Simulation summary

formula, system, theory, remark, result
Ir(hfac)(CO)2* → Ir(CF3C(O)CC(CF3)O)(CO)2* + H* on Ir(211) at 4.4 Al per nm² precoverage, "1.82 nm² cell, hfac: hexafluoroacetylacetonate", harmonic transition-state theory on rev-vdW-DF2, "this method missed its lab check on clean surfaces' barriers; it may split as it lands; the barrier may be too high, as the path starts above the reactants' lowest state; may be too fast, as any rise to the separated fragments isn't counted", log10 of the forward rate constant in s⁻¹ (200 °C) -1.5; log10 of the forward rate constant in s⁻¹ (300 °C) 0.9; log10 of the forward rate constant in s⁻¹ (400 °C) 2.5
reaction Si2H6* → 2 SiH3* on Co/Si-terminated CoSi(100) precovered with 2.6 acac per nm², "1.56 nm² cell, acac: acetylacetonate", harmonic transition-state theory on optB88-vdW//rev-vdW-DF2, "the same calculation in rev-vdW-DF2 missed its lab check on clean surfaces' barriers; the surface itself rearranges; the layer rearranges into a higher form than its reference, and a lower one may exist; it may split as it lands; the barrier may be too high, as the path starts above the reactants' lowest state", log10 of the forward rate constant in s⁻¹ (200 °C) 0.1; log10 of the forward rate constant in s⁻¹ (300 °C) 2.3; log10 of the forward rate constant in s⁻¹ (400 °C) 3.9
"H-transfer step from adsorbed CHCHCCHCHCHCC to the Rh(100) surface, CHCHCCHCHCHCC* → CHCHCCCHCHCC* + H*", -, harmonic transition-state theory on rev-vdW-DF2, this method missed its lab check on barriers; a much lower path may exist, "log10 of the forward rate constant in s⁻¹ (200 °C) 3.4; log10 of the forward rate constant in s⁻¹ (300 °C) 5.3; log10 of the forward rate constant in s⁻¹ (400 °C) 6.6; log10 of the backward rate constant in s⁻¹ (300 °C, per site at unit coverages) 4.9"
"transfer of CH3O from adsorbed Hf(CH3O) to the Hf/N-terminated HfN(100) surface, leaving Hf*", -, harmonic transition-state theory on rev-vdW-DF2, this method missed its lab check on barriers, "log10 of the forward rate constant in s⁻¹ (200 °C) -1.7; log10 of the forward rate constant in s⁻¹ (300 °C) 0.8; log10 of the forward rate constant in s⁻¹ (400 °C) 2.5; log10 of the backward rate constant in s⁻¹ (300 °C, per site at unit coverages) 6.9"
the reaction Ru(dmpd)2* → Ru(dmpd)* + dmpd* on Ru(0001) precovered with 1.3 dmpd per nm², "1.59 nm² cell, dmpd: 2,4-dimethylpentadienyl", harmonic transition-state theory on r²SCAN+rVV10//rev-vdW-DF2, "the same calculation in rev-vdW-DF2 missed its lab check on clean surfaces' barriers; the saddle is mainly another motion than the bond's breaking; may be too fast, as any rise to the separated fragments isn't counted", log10 of the forward rate constant in s⁻¹ (200 °C) 2.0; log10 of the forward rate constant in s⁻¹ (300 °C) 3.9; log10 of the forward rate constant in s⁻¹ (400 °C) 5.3
reaction AlH(Me-amd)* → Al(Me-amd)* + H* on Cu(111), "Me-amd: N,N'-dimethylacetamidinate", harmonic transition-state theory on optB88-vdW//rev-vdW-DF2, the same calculation in rev-vdW-DF2 missed its lab check on barriers, "log10 of the forward rate constant in s⁻¹ (200 °C) 12.3; log10 of the forward rate constant in s⁻¹ (300 °C) 12.5; log10 of the forward rate constant in s⁻¹ (400 °C) 12.7; log10 of the backward rate constant in s⁻¹ (300 °C, per site at unit coverages) 11.9"
Si2Cl6* → 2 SiCl3* reaction on silicon-terminated tetragonal MoSi2(112) precovered with 9.7 oxygen atoms per nm², A = 1.24 nm², harmonic transition-state theory on rev-vdW-DF2, "this method missed its lab check on clean surfaces' barriers; the surface itself rearranges; the layer rearranges into a lower form than its reference; counts from the reactant's rearranged layer; the top may be too high, as its layer is in a higher form than the reactant's; the search may have missed a lower arrangement of the layer; may include a further rebuilding of the surface; a lower path may have been missed; only an estimate, as no saddle converged; may be too fast, as any rise to the separated fragments isn't counted", log10 of the forward rate constant in s⁻¹ (200 °C) -9.5; log10 of the forward rate constant in s⁻¹ (300 °C) -5.8; log10 of the forward rate constant in s⁻¹ (400 °C) -3.1
Mo(NH3)P(PF3)4* → Mo(NH3)(PF3)4* + P* on the Mo/N-terminated β-Mo2N(001) surface, -, harmonic transition-state theory on optB88-vdW//rev-vdW-DF2, the same calculation in rev-vdW-DF2 missed its lab check on barriers, "log10 of the forward rate constant in s⁻¹ (200 °C) 4.1; log10 of the forward rate constant in s⁻¹ (300 °C) 5.6; log10 of the forward rate constant in s⁻¹ (400 °C) 6.7; log10 of the backward rate constant in s⁻¹ (300 °C, per site at unit coverages) 4.2"
reaction IrCl(CO)3* + Si* → Ir(CO)3* + SiCl* on Si-terminated IrSi(011) (axes b < a < c) precovered with 7.6 Si per nm², A = 1.57 nm², harmonic transition-state theory on rev-vdW-DF2, "this method missed its lab check on clean surfaces' barriers; an adsorbed state may be short-lived; it may split as it lands; the path may rise further; only an estimate, as no saddle converged; may be too fast, as any rise to the separated fragments isn't counted", "log10 of the forward rate constant in s⁻¹ (200 °C, per site at unit coverages) 4.6; log10 of the forward rate constant in s⁻¹ (300 °C, per site at unit coverages) 6.0; log10 of the forward rate constant in s⁻¹ (400 °C, per site at unit coverages) 7.0"
Mo(CH2CHCHCH2)3(ads) → Mo(CH2CHCHCH2)2(CH2CHCHCH)(ads) + H(ads) on Mo(110) at a NH precoverage of 9.1 nm⁻², A = 1.75 nm², harmonic transition-state theory on optB88-vdW//rev-vdW-DF2, "the same calculation in rev-vdW-DF2 missed its lab check on clean surfaces' barriers; an adsorbed state may be short-lived; the layer has a lower arrangement that the search missed; the barrier may be too low, as DFT didn't follow the whole path; may be too fast, as any rise to the separated fragments isn't counted", log10 of the forward rate constant in s⁻¹ (200 °C) 4.0; log10 of the forward rate constant in s⁻¹ (300 °C) 5.6; log10 of the forward rate constant in s⁻¹ (400 °C) 6.7
reaction MoH2(cyclo[CCHCHCHCH])(Cp)* → MoH2(Cp)* + cyclo[CCHCHCHCH]* on Si-terminated Mo5Si3(110), -, harmonic transition-state theory on RPBE//rev-vdW-DF2, -, "log10 of the forward rate constant in s⁻¹ (200 °C) 12.3; log10 of the forward rate constant in s⁻¹ (300 °C) 12.4; log10 of the forward rate constant in s⁻¹ (400 °C) 12.5; log10 of the backward rate constant in s⁻¹ (300 °C, per site at unit coverages) 1.0"
cleavage of CH3CH2CH* into CH3CH2C* and H* on the Al/Cu-terminated (101) surface of θ-phase CuAl2, -, harmonic transition-state theory on RPBE//rev-vdW-DF2, -, "log10 of the forward rate constant in s⁻¹ (200 °C) 1.0; log10 of the forward rate constant in s⁻¹ (300 °C) 3.1; log10 of the forward rate constant in s⁻¹ (400 °C) 4.6; log10 of the backward rate constant in s⁻¹ (300 °C, per site at unit coverages) 6.1"
conversion of AlF* + H* to Al* + HF* over Ni2Al3(10-11) with Al termination, -, harmonic transition-state theory on r²SCAN+rVV10//rev-vdW-DF2, "the same calculation in rev-vdW-DF2 missed its lab check on barriers; a lower path, on which other bonds change too, may exist", "log10 of the forward rate constant in s⁻¹ (200 °C, per site at unit coverages) -16.9; log10 of the forward rate constant in s⁻¹ (300 °C, per site at unit coverages) -11.7; log10 of the forward rate constant in s⁻¹ (400 °C, per site at unit coverages) -8.1; log10 of the backward rate constant in s⁻¹ (300 °C, per site at unit coverages) 5.9"
the reaction Ti(CH3CH(CH3)O)4* → Ti(CH3CH(CH3)O)3(CH3C(CH3)O)* + H* on Si-terminated C54-TiSi2(111) precovered with 4.4 I per nm², 1.82 nm² cell, harmonic transition-state theory on optB88-vdW//rev-vdW-DF2, "the same calculation in rev-vdW-DF2 missed its lab check on clean surfaces' barriers; may be too fast, as any rise to the separated fragments isn't counted", "log10 of the forward rate constant in s⁻¹ (200 °C) -0.5; log10 of the forward rate constant in s⁻¹ (300 °C) 1.6; log10 of the forward rate constant in s⁻¹ (400 °C) 3.0; log10 of the reaction probability per collision from the gas (300 °C, if the layer doesn't block it) -7.8"
RuH(PF3)4* fragmentation step giving RuH(PF3)3* + PF3* on a RuAl(110) slab with an Al/Ru mixed termination, -, harmonic transition-state theory on rev-vdW-DF2, "this method missed its lab check on barriers; a lower path, on which other bonds change too, may exist", "log10 of the forward rate constant in s⁻¹ (200 °C) 10.0; log10 of the forward rate constant in s⁻¹ (300 °C) 10.7; log10 of the forward rate constant in s⁻¹ (400 °C) 11.2; log10 of the backward rate constant in s⁻¹ (300 °C, per site at unit coverages) -0.3"
"COOH(ads) → CO(ads) + OH(ads) on η2-phase CuAl(001), Al/Cu-terminated, Miller indices referred to axes b < c < a", -, harmonic transition-state theory on optB88-vdW//rev-vdW-DF2, the same calculation in rev-vdW-DF2 missed its lab check on barriers, "log10 of the forward rate constant in s⁻¹ (200 °C) 7.8; log10 of the forward rate constant in s⁻¹ (300 °C) 8.7; log10 of the forward rate constant in s⁻¹ (400 °C) 9.5; log10 of the backward rate constant in s⁻¹ (300 °C, per site at unit coverages) 4.3"
reaction Ti(N(CH3)2)2Cl2* + H* → Ti(N(CH3)2)Cl2* + HN(CH3)2* on Al-terminated Al3Ti(110) precovered with 17.1 H per nm², A = 1.4 nm², harmonic transition-state theory on RPBE//rev-vdW-DF2, "the layer rearranges into a higher form than its reference, and a lower one may exist; the surface itself rearranges; the search may have missed a lower arrangement of the layer; may be too fast, as any rise to the separated fragments isn't counted", "log10 of the forward rate constant in s⁻¹ (200 °C, per site at unit coverages) -6.0; log10 of the forward rate constant in s⁻¹ (300 °C, per site at unit coverages) -2.7; log10 of the forward rate constant in s⁻¹ (400 °C, per site at unit coverages) -0.4"
Ta(CH3)3(NH2)Cl2* dissociation to Ta(CH3)3(NH)Cl2* + H* over ε-TaN(10-11) with N termination, -, harmonic transition-state theory on r²SCAN+rVV10//rev-vdW-DF2, the same calculation in rev-vdW-DF2 missed its lab check on barriers; a bond is so stretched that an adsorbate may be little more than its pieces; a pose with a barely broken bond is lower, log10 of the forward rate constant in s⁻¹ (200 °C) -9.1; log10 of the forward rate constant in s⁻¹ (300 °C) -5.1; log10 of the forward rate constant in s⁻¹ (400 °C) -2.3
the reaction CH3C(C)NCCHN* → CH3C(C)NC* + HCN* on Al/Co-terminated CoAl(110) precovered with 14.3 Al per nm², 0.91 nm² cell, harmonic transition-state theory on r²SCAN+rVV10//rev-vdW-DF2, "the same calculation in rev-vdW-DF2 missed its lab check on clean surfaces' barriers; an adsorbed state may be short-lived; the barrier may be too high, as the path starts above the reactants' lowest state; the surface itself rearranges; the barrier may be too low, as DFT didn't follow the whole path; the slab's lower magnetic state isn't used", log10 of the forward rate constant in s⁻¹ (200 °C) -4.0; log10 of the forward rate constant in s⁻¹ (300 °C) -0.9; log10 of the forward rate constant in s⁻¹ (400 °C) 1.3
"elementary step SiHCl3(ads) → SiCl3(ads) + H(ads) on CsCl-structured RuSi(110) terminated by both Ru and Si, at PF3 precoverage of 3.1 nm⁻²", A = 0.97 nm², harmonic transition-state theory on rev-vdW-DF2, "this method missed its lab check on clean surfaces' barriers; may be too fast, as any rise to the separated fragments isn't counted", "log10 of the forward rate constant in s⁻¹ (200 °C) 8.6; log10 of the forward rate constant in s⁻¹ (300 °C) 9.1; log10 of the forward rate constant in s⁻¹ (400 °C) 9.4; log10 of the reaction probability per collision from the gas (300 °C, if the layer doesn't block it) -3.4"
surface reaction SiBrCl(ads) → SiBr(ads) + Cl(ads) on ScSi(010) with mixed Sc/Si termination (c < a < b), -, harmonic transition-state theory on RPBE//rev-vdW-DF2, "the barrier may be far too high, as the path may not begin at the reactant's lowest pose; the saddle is mainly another motion than the bond's breaking", log10 of the forward rate constant in s⁻¹ (200 °C) 8.2; log10 of the forward rate constant in s⁻¹ (300 °C) 9.0; log10 of the forward rate constant in s⁻¹ (400 °C) 9.5
reaction Sc(MeCp)3* → Sc(MeCp)2* + (MeCp)* on Al/Sc-terminated Al3Sc(111) precovered with 6.9 CH3 per nm², A = 2.03 nm², harmonic transition-state theory on r²SCAN+rVV10//rev-vdW-DF2, "the same calculation in rev-vdW-DF2 missed its lab check on clean surfaces' barriers; only an estimate, as no saddle converged; may be too fast, as any rise to the separated fragments isn't counted", "log10 of the forward rate constant in s⁻¹ (200 °C) -8.5; log10 of the forward rate constant in s⁻¹ (300 °C) -4.8; log10 of the forward rate constant in s⁻¹ (400 °C) -2.2; log10 of the reaction probability per collision from the gas (300 °C, if the layer doesn't block it) -18.6"
Si2H6* → 2 SiH3* on mixed Ni/Si-terminated NiSi(111) with 1.7 CH2CHCH2/nm² preadsorbed, A = 1.16 nm², harmonic transition-state theory on r²SCAN+rVV10//rev-vdW-DF2, the same calculation in rev-vdW-DF2 missed its lab check on clean surfaces' barriers; an adsorbed state may be short-lived; it may split as it lands; the saddle has no imaginary mode on a rigid slab; the surface itself rearranges; an earlier saddle may be higher, log10 of the forward rate constant in s⁻¹ (200 °C) 10.5; log10 of the forward rate constant in s⁻¹ (300 °C) 10.5; log10 of the forward rate constant in s⁻¹ (400 °C) 10.5
the reaction Al(Me-amd)I* → Al(Me-amd)* + I* on Al-terminated NiAl(100), "Me-amd: N,N'-dimethylacetamidinate", harmonic transition-state theory on r²SCAN+rVV10//rev-vdW-DF2, the same calculation in rev-vdW-DF2 missed its lab check on barriers, "log10 of the forward rate constant in s⁻¹ (200 °C) 7.3; log10 of the forward rate constant in s⁻¹ (300 °C) 8.2; log10 of the forward rate constant in s⁻¹ (400 °C) 8.9; log10 of the backward rate constant in s⁻¹ (300 °C, per site at unit coverages) 6.0"
reaction Al(CH3)(Cp)* → Al(Cp)* + CH3* on Al/Rh-terminated RhAl(110), -, harmonic transition-state theory on r²SCAN+rVV10//rev-vdW-DF2, "the same calculation in rev-vdW-DF2 missed its lab check on barriers; an adsorbate's ring lies on the surface, and has nearly left its metal", log10 of the forward rate constant in s⁻¹ (200 °C) -0.6; log10 of the forward rate constant in s⁻¹ (300 °C) 2.0; log10 of the forward rate constant in s⁻¹ (400 °C) 3.8
the reaction SiH3CH3* → SiH2CH3* + H* on Si-terminated CoSi2(111) precovered with 1.8 PF3 per nm², 1.12 nm² cell, harmonic transition-state theory on r²SCAN+rVV10//rev-vdW-DF2, the same calculation in rev-vdW-DF2 missed its lab check on clean surfaces' barriers, "log10 of the forward rate constant in s⁻¹ (200 °C) 8.6; log10 of the forward rate constant in s⁻¹ (300 °C) 9.1; log10 of the forward rate constant in s⁻¹ (400 °C) 9.5; log10 of the backward rate constant in s⁻¹ (300 °C, per site at unit coverages) -0.2"
reaction Hf(cyclo[C(CH2)CHCHCHCH])* → Hf* + cyclo[C(CH2)CHCHCHCH]* on Si-terminated HfSi(210) (axes b < c < a), -, harmonic transition-state theory on RPBE//rev-vdW-DF2, -, "log10 of the forward rate constant in s⁻¹ (200 °C) -18.8; log10 of the forward rate constant in s⁻¹ (300 °C) -13.2; log10 of the forward rate constant in s⁻¹ (400 °C) -9.3; log10 of the backward rate constant in s⁻¹ (300 °C, per site at unit coverages) 5.3"
the reaction Al(acac)(CH3)* → Al(CH3)* + acac* on Pt(111), acac: acetylacetonate, harmonic transition-state theory on RPBE//rev-vdW-DF2, DFT didn't follow the whole path, "log10 of the forward rate constant in s⁻¹ (200 °C) -4.2; log10 of the forward rate constant in s⁻¹ (300 °C) -1.1; log10 of the forward rate constant in s⁻¹ (400 °C) 1.1; log10 of the backward rate constant in s⁻¹ (300 °C, per site at unit coverages) 12.1"
reaction AlCpI* → AlI* + (Cp)* on Al/Ir-terminated IrAl(110), -, harmonic transition-state theory on r²SCAN+rVV10//rev-vdW-DF2, "the same calculation in rev-vdW-DF2 missed its lab check on barriers; an adsorbate's ring lies on the surface, and has nearly left its metal; DFT didn't follow the whole path", log10 of the forward rate constant in s⁻¹ (200 °C) 3.3; log10 of the forward rate constant in s⁻¹ (300 °C) 5.3; log10 of the forward rate constant in s⁻¹ (400 °C) 6.7